Computed values

gas-phase ligand exchange between Pt(acac)2 and Zn(C2H5)2 to give Pt(C2H5)(acac) and Zn(C2H5)(acac), acac: acetylacetonate; ωB97M-V//ωB97X-D3(BJ) (remark: not checked against measurements); activation enthalpy at 298 K (from separated reactants, singlet path): 74.8 kJ/mol
gas-phase reaction MoF5 + NH3 → MoF4(NH2) + HF; CCSD(T)//PBE0-D3(BJ) (remark: not checked against measurements; the reactants first form a complex; the barrier from the reactants' complex may be much higher); activation enthalpy at 298 K (one step, from separated reactants): -11.1 kJ/mol
gas-phase reaction GaH2(NEtMe) → GaH + HNEtMe; ωB97M-V//PBE0-D3(BJ) (remark: not checked against measurements); activation enthalpy at 298 K (one step): 252.8 kJ/mol; Gibbs energy of activation at 298 K and 1 bar (one step): 253 kJ/mol; Gibbs energy of activation at 500 K and 1 bar (one step): 253 kJ/mol; Gibbs energy of activation at 700 K and 1 bar (one step): 254 kJ/mol
gas-phase reaction TaBr5 + H2O → TaBr4(OH) + HBr; ωB97M(2)//PBE0-D3(BJ) (remark: not checked against measurements; the barrier from the reactants' complex may be much higher); activation enthalpy at 298 K (one step, from separated reactants): 13.0 kJ/mol
the gas-phase ligand exchange Cu(dmap)2 + AlH3 → CuH(dmap) + AlH2(dmap), dmap: 1-dimethylamino-2-propoxide; PW6B95-D3(BJ)//ωB97X-D3(BJ) (remark: not checked against measurements; the saddle lies below the separated products); activation enthalpy at 298 K (from separated reactants, doublet path): -180.5 kJ/mol
gas-phase reaction TaCl4(NHEt) → TaCl4(NH2) + C2H4; ωB97M(2)//PBE0-D3(BJ) (remark: not checked against measurements); activation enthalpy at 298 K (one step): 273.0 kJ/mol
the gas-phase reaction VO(OiPr)3 + HF → VOF(OiPr)2 + iPrOH; ωB97M(2)//PBE0-D3(BJ) (remark: not checked against measurements; the barrier from the reactants' complex may be much higher); activation enthalpy at 298 K (one step, from separated reactants): 5.9 kJ/mol
the gas-phase reaction In(OEt)3 + NH3 → In(NH2)(OEt)2 + EtOH; CCSD(T)//PBE0-D3(BJ) (remark: not checked against measurements; the saddle lies below the separated products; the reactants first form a complex; the barrier from the reactants' complex may be much higher); activation enthalpy at 298 K (one step, from separated reactants): -39.2 kJ/mol
gas-phase reaction Rh(allyl)(C2H4)2 + H2 → RhH(C2H4)2 + propene; r2SCAN-D4//PBE0-D3(BJ) (remark: not checked against measurements; the saddle lies below the separated products; oxidative addition wasn't searched); activation enthalpy at 298 K (one step, from separated reactants): 36.2 kJ/mol
gas-phase silyl group transfer between HfCl4 and SiH2Cl2 producing Hf(SiHCl2)Cl3 and HCl; PBE0-D3(BJ)//ωB97X-D3(BJ) (remark: not checked against measurements; the saddle lies below the separated products); activation enthalpy at 298 K (from separated reactants, singlet path): 174.5 kJ/mol
gas-phase reaction PdCp(allyl) + H2O → PdCp(OH) + propene; CCSD(T)//PBE0-D3(BJ) (remark: not checked against measurements; the saddle lies below the separated products; the products need a change of spin; the barrier from the reactants' complex may be much higher); activation enthalpy at 298 K (one step, from separated reactants): 114.9 kJ/mol
the gas-phase reaction MoCp2 + SiH3OH → MoH(OSiH3)Cp2, second reactant: a molecular model of a lone silanol, in its smallest model; surface modeled: silica; PW6B95-D3(BJ)//ωB97X-D3(BJ) (remark: not checked against measurements); activation enthalpy at 298 K (from separated reactants, triplet path): 96.2 kJ/mol